Calculated properties

| compound | symmetry | method | calculated minimum vertical gap between the valence and conduction bands [eV] |
|---|---|---|---|
| V2O3F3 | P1 | HSE06 | 2.82 |